Computed values

* sinoite (Si$_2$N$_2$O), $\mathrm{Al_{Si}}$, charge +1, spin 1, about C1 symmetry, nucleus: N with 2 Si at 1.76 to 1.77 Å and 1 Al at 1.90 Å, with the most spin, mean of 2 alike: r2SCAN on HSE06 geometries quadrupole coupling eQVzz/h of ¹⁴N 3.50 MHz, net spin on the atom (in its Voronoi cell) 0.636 electrons
* amorphous Al2O3 with 7.2 OH per nm², reaction APTES → C9H22NO3Si* + H* (by N-H scission; APTES = (3-aminopropyl)triethoxysilane), 1.11 nm² cell: rev-vdW-DF2//r2SCAN+rVV10 (remark: not checked against measurements; one patch of a glass that a learned potential made; the slab has a lower form) reaction energy (from the separated reactants to the adsorbed products) -0.87 eV
* tetragonal (P42/nmc) ZrO2 with S on 3.12% of the anion sites, Zr$_{32}$O$_{62}$S$_2$ supercell, cell shape and volume relaxed to zero stress: r2SCAN+rVV10 (remark: not checked against measurements; the tetragonal cell is distorted, and is tetragonal only on average) Hill bulk modulus 177 GPa, Hill shear modulus 54 GPa
* Si (Fd$\bar{3}$m), slip by 1/2[1-10] on (111), on the shuffle plane, electron density n$_e$ = 2×10²⁰ /cm³ (free carriers): HSE06 on r2SCAN geometries (remark: not checked against measurements; the cell has little or no gap) unstable stacking fault energy (also relaxed sideways) 1771 mJ/m²
* TiO$_2$ with a rutile-type crystal structure, coherent (001) film at 0% biaxial strain, one P42/mnm domain, ideal rutile axes chosen so that a ≤ b, 0 K, strain held constant: r2SCAN+rVV10 with PBEsol's Born charges and ε∞ (remark: this method missed its lab check; undoped rutile TiO2 comes out much too soft) permittivity between fields of ±1 MV/cm (normal to the film) 304, polarization induced by 1 MV/cm (normal to the film) 26.83 μC/cm², energy density stored at 1 MV/cm (normal to the film) 11.29 J/cm³
* a free-standing (100) film of 6 cation layers cut from monoclinic (P21/c) ZrO2, with 2 × (O added as a peroxide) on each face per 28 Å² cell: r2SCAN+rVV10 (remark: the same calculation in HSE06 missed its lab check; the k-mesh can miss a band edge) ionisation energy (from the bulk band edge, mean of both faces) 9.12 eV
* Rh (Fm$\bar{3}$m), free-standing 0.76 nm thick (100) film, thickness: 4 atomic layers, top-side adsorbate: ordered O at 6.9 atoms/nm², temperature: 300 K, transport direction: [001]: PBEsol on rescaled r2SCAN geometries (remark: not checked against measurements) ballistic conductance per width 14.7 G₀/nm, ballistic conductance per cross-sectional area 1.50 ×10¹⁵ S/m², ratio to the bulk's ballistic conductance per area 0.628, ratio to the bulk's conductivity (at the same constant relaxation time) 0.350
* monoclinic HfO2 (P21/c), Nb on Hf's site next to a vacancy of O, on the O site with 4 Hf neighbours at a mean 2.20 Å, net spin 1 μB at charge 0 and 2 μB at charge -1: DD-r2SCAN (remark: the host also self-traps holes; such values missed their lab check) vertical emission energy if radiative (hole capture at charge -1) 4.15 eV, vertical photoionization energy (hole release from charge 0) 5.80 eV